Computed values

The (110) surface of MgSc5Ni4 [P4/mmm] (6.7 Å film) was studied in HISS (remark: doubtful), where its density of states N(E) averaged over approximately E_F ± 0.2 eV equals 0.483 states/eV per atom.

Within HSE06, a (001) film of VCuAl (about 8 Å thick, with Ag for the outermost Cu) is found to have a computed band-gap energy of 0.0 eV.

A neutral H interstitial in MgCd2Se2Te [P3m1] (24-atom cell, from the pure elements) was studied in HSE06 (remark: doubtful: it includes the strain energy of another functional's geometry), where its formation enthalpy equals 2.3 eV.

Within r2SCAN+D3(BJ), 1T-HfSe2 [P-3m1] is found to have an a of 3.751 Å and a lattice constant c of 6.210 Å. Experiment gives it a = 3.75, c = 6.16 Å (X-ray diffraction).

Within r2SCAN, tetragonal Ru4RhAl5 [No. 123] is found to have a density of states N(E) averaged over approximately E_F ± 0.4 eV of 0.615 states/eV per atom.

Within PBEsol, tetragonal Zn3SSe2 [No. 119] is found to have an atomic volume of 21 Å3/atom.

Within HSE06, tetragonal IrPt2Ni3Al6 [No. 99] (remark: doubtful: a reported test of magnetic order or of stability may not show what is said of it) is found to have a density of states N(E) averaged over approximately E_F ± 0.4 eV of 0.282 states/eV per atom.

hexagonal MgScGa(10-10) [No. 194] (slab thickness = 8.2 Å) was studied in HSE12s, where its density of states N(E) averaged over approximately E_F ± 0.2 eV equals 0.829 states/eV per atom.

Within r2SCAN, trigonal Co2Ag(10-11) [No. 164] (slab thickness = 4.5 Å) is found to have an E_surf of 1.5 J/m^2.

Within PBEsol, monoclinic Sr2In2O5 [No. 12] is found to have a Debye temperature (elastic) of 386.1 K.

Within MACE-MPA-0 (machine-learned potential), Al substituting for Zn in Hf4ZnInN2 [P-6m2] (1 in 4) is found to have a substitution energy of -0.2 eV.

Within r2SCAN, the (0001) surface of Co2PtNi3 [R-3m] (12.4 Å film) is found to have a net magnetic moment μ of 1.1 μB per atom.